DFT results

Q: What does r²SCAN+rVV10 give for an unsupported 6-cation-layer (001) slab cleaved from ferroelectric o-ZrO2 (Pca21) (polar axis c, with 2 × (OH⁻ added on the positive face and H⁺ added on the negative face) per 27 Å² cell, faces named by its polarization as cut) (remark: not checked against measurements; the film left that phase as it relaxed, and what it became depends on the search)?
A: The half the slab's total excess 2D stress along the 5.06 Å lattice vector (tensile positive) is -1.64 N/m, the half the slab's total excess 2D stress perpendicular to the 5.06 Å lattice vector (tensile positive) is 1.90 N/m and the magnitude of the excess stress σxy per face (x along the 5.06 Å cell edge) is 0.45 N/m.

Q: What does r²SCAN+rVV10 give for a free-standing (001) film of 6 cation layers cut from tetragonal (P42/nmc) Hf0.5Zr0.5O2 (indexed on a 3.6 × 3.6 × 5.2 Å cell, Hf and Zr in alternate planes, with 1 HCl taken up on each face per 26 Å² cell) (remark: not checked against measurements; the film left that phase as it relaxed, and what it became depends on the search)?
A: The half the slab's total excess 2D stress along the 5.06 Å lattice vector (tensile positive) is -8.84 N/m, the half the slab's total excess 2D stress perpendicular to the 5.06 Å lattice vector (tensile positive) is -3.63 N/m and the magnitude of the excess stress σxy per face (x along the 5.06 Å cell edge) is 2.07 N/m.